| crystal | space group | theory | remark | result | experiment |
|---|---|---|---|---|---|
| LuScO₃ | P1̄, No. 2 | a search for hops corrected in HSE06 (with a learned potential, which alone relaxed some or all structures) | - | migration barrier for interstitial Cu along the easiest path, by HSE06 1.34 eV | - |
| AsTe₃ | R3̄m, No. 166 | r2SCAN+rVV10 | - | volume 28.4 Å³/atom | - |
| Na2LiGe3SeS5 | P-1 | DFT-HSE06 | - | volume 24.4 Å³/atom | - |
| MgTaCoZn | F-43m | DFT-r2SCAN | - | volume 14.1 Å³/atom | - |
| Cd3Zn7Cl16 | P-1 | DD-r2SCANH with spin-orbit coupling | - | excess of the least direct gap over the band gap by DD-r2SCANH 0.06 eV | - |
| Li₃Ca₃RhPd₂ | P6̄2m, No. 189 | BEEF-vdW | - | magnetic moment 0.00 μB/atom | - |
| BSCl (210) surface | Pnma, No. 62 | r2SCAN+rVV10 | - | surface energy 0.22 J/m2 | - |
| La₂PS | R3̄m, No. 166 | DFT-r2SCAN | - | magnetic moment 0.00 μB/atom | - |
| Er₆AuAl₅O₁₈ | P2₁, No. 4 | r2SCAN0 | 4f moments left out | largest atomic moment 0.95 μB; magnetisation 0.08 T | - |
| Pt₂Ta₄N₃ | P6₃/mmc, No. 194 | DFT-PBEsol | - | density 17.19 g/cm³; energy above competing phases 128 meV/atom; states at Fermi level 0.30 per eV per atom | - |
| Sm₄MgRu | F4̄3m, No. 216 | DFT-r2SCAN | 4f moments left out | magnetic moment 0.00 μB/atom | - |
| WRh₃ (303̄1) surface | P6₃/mmc, No. 194 | DFT-r2SCAN | - | work function 4.90 eV | - |
| MgZrS₂ | P6₃/mmc, No. 194 | DFT-r2SCAN | - | computed band gap 0.57 eV | - |
| ZnZr₈N₄ | I4/m, No. 87 | DFT-r2SCAN | - | volume 16.2 Å³/atom | - |
| VO | Cmcm, No. 63 | r2SCAN+U | - | formation energy -2.11 eV/atom | VO (face-centred cubic, Fm-3m): formation enthalpy = -431.8 kJ/mol, or -2.238 eV/atom (298 K) |
| Ti₂TcAl | Pmma, No. 51 | DFT-PBEsol | - | magnetic moment 0.00 μB/atom | - |
| Zr₃O₃N₂ (111) surface | C2, No. 5 | DFT-r2SCAN | - | surface energy 1.08 J/m2 | - |
| RbScSnO₄ | Pm, No. 6 | DFT-r2SCAN | - | volume 16.8 Å³/atom | - |
| Nb6O | C2/m | DFT-PBEsol | - | volume 16.0 Å³/atom | - |
| InBO₂ | P4₁, No. 76 | DFT-r2SCAN | - | bulk modulus 23 GPa | - |
| Y₈Rh₃Pd₂₁ | P6̄m2, No. 187 | DFT-r2SCAN | - | formation energy -0.81 eV/atom | - |
| Mg₄ZrS₅ | P6₃/mmc, No. 194 | DFT-r2SCAN | - | formation energy -1.68 eV/atom | - |
| AcNi₂As₂ | Imm2, No. 44 | DFT-r2SCAN | - | density 8.64 g/cm³; cohesive energy 4.57 eV/atom; states at Fermi level 0.467 per eV per atom | - |
| Mg11V10O21 | Cm | DFT-HSE06 | - | computed band gap 2.88 eV | - |